First-principles data

Within DFT-r2SCAN, La17ScRuZn17Si18 (space group No. 8) (remark: the magnetic order is undecided) is found to have a maximum local magnetic moment of 0.07 Bohr magnetons, a magnetisation μ_0M of 0.02 T and a Fermi-level spin polarization magnitude of 2 %.

Within RPBE, PdPtIn2 (space group No. 225) (compare: mixture) is found to have a volume V from the Hammer–Hansen–Nørskov functional (RPBE) of 18.63 Å³ per atom and a RPBE formation energy of -0.431 eV/atom.

Within r2SCAN+rVV10, zinc cyanamide (ZnCN2) (space group No. 122) is found to have a net spin moment of 0.00 μB/atom.

ScAl3F12 (space group No. 167) was studied in DFT-r2SCAN, where its formation energy equals -3.94 eV/atom.

Within r2SCAN+rVV10, Pd3Se6S2 (space group No. 148) is found to have a shear modulus μ of 24 GPa and a Young's modulus of 64 GPa.

NaTi6Ta4V3NS25 (space group P3) was studied in DFT-r2SCAN, where its volumetric mass density equals 3.72 g/cc, its E_hull (compound itself excluded from the hull) equals 21 meV atom⁻¹ and its cohesion energy equals 5.17 eV/atom.

Within derived from HSE06, and from the study of a defect (r2SCAN, against HSE06's band edges, with one trapped carrier's self-interaction removed), a Li atom occupying a Zn lattice site (LiZn) in zinc oxide (ZnO) is found to have an impurity acceptor level depth, measured from the closest band edge of 0.36 eV.

Within DFT-r2SCAN, a neutral vacancy on the Cu sublattice (VCu) in Zr3CuS (space group No. 63) (copper-rich environment) is found to have a ΔE_f of 1.20 eV.

HgCdAl4Te8 (space group C2) was studied in r2SCAN+rVV10, where its volumetric mass density equals 5.34 g/cc, its E_hull (compound itself excluded from the hull) equals 14 meV atom⁻¹ and its cohesion energy equals 3.12 eV/atom.

famatinite-type In0.75Ga0.25As was studied in the study of doping limits (r2SCAN, against HSE06's band edges), where its p-type doping limit relative to the valence band maximum equals -0.59 eV and its n-type dopability limit below the conduction-band minimum (CBM) equals -1.08 eV.

Ca3Ir8Ge4As4 (space group No. 123) was studied in DFT-PBEsol, where its shear modulus μ equals 42 GPa and its Young's modulus equals 109 GPa.

Within DFT-r2SCAN, a neutral vacancy on the O sublattice (VO) in PbSm2ZrO7 (space group No. 40) (oxygen-rich environment) is found to have a ΔE_f of 2.32 eV.

The (101) surface of MgIn4Al2SiP8 (space group P2) was studied in r2SCAN+rVV10 (remark: may be polar), where its surface energy σ equals 0.97 J/m^2.

Within r2SCAN+rVV10, the (010) GdBi7In8S24 surface (space group No. 8) is found to have a surface energy σ of 0.57 J/m^2.

NaSr2SbTe (space group P4/nmm) was studied in r2SCAN+rVV10, where its V/N equals 34.0 Å³ per atom.

Pr13In4As10 (space group No. 71) was studied in r2SCAN+rVV10, where its formation energy equals -1.46 eV/atom.